Mo self-adatom on Mo(110) with 25 at.% Zr in the outermost layer
functional: RPBE
remark: not checked against measurements; the added element's arrangement is assumed
E_a for hopping along the fast-diffusion direction: 1.736 eV

lone Ir adatom on 1.5% biaxially compressed Cu(100)
functional: r²SCAN+rVV10
remark: not checked against measurements
E_a for hopping along the fast-diffusion direction: 1.069 eV
exchange diffusion barrier with a surface atom: 0.883 eV

a single Mo adatom on Ir(111) with a quarter monolayer of I
functional: r²SCAN+rVV10
remark: not checked against measurements; the adatom is metastable, as it's lower once it enters or rearranges the surface; the slab's magnetism may be an artefact; the added element's arrangement is assumed
E_a for hopping along the fast-diffusion direction: 0.604 eV

a single Mo adatom on Ru(0001) with Zn in a quarter of its top layer
functional: r²SCAN+rVV10
remark: not checked against measurements; the slab's magnetism may be an artefact; the added element's arrangement is assumed
E_a for hopping along the fast-diffusion direction: 1.640 eV

Ni adatom on Al(111)
functional: r²SCAN+rVV10
remark: this method missed its lab check on barriers
E_a for hopping along the fast-diffusion direction: 0.063 eV
exchange diffusion barrier with a surface atom: 0.347 eV

single Cu adatom on the W(110) surface whose outermost layer is one-quarter In
functional: RPBE
remark: not checked against measurements; the added element's arrangement is assumed
E_a for hopping along the fast-diffusion direction: 0.687 eV

a single Ir adatom on two layers of pseudomorphic Ir on Rh(111)
functional: PBEsol
remark: not checked against measurements; functionals disagree on its spin; the added element's arrangement is assumed
E_a for hopping along the fast-diffusion direction: 0.324 eV

single Cu adatom on the Co(0001) surface whose outermost layer is one-quarter Mg
functional: RPBE
remark: not checked against measurements; the added element's arrangement is assumed
E_a for hopping along the fast-diffusion direction: 0.549 eV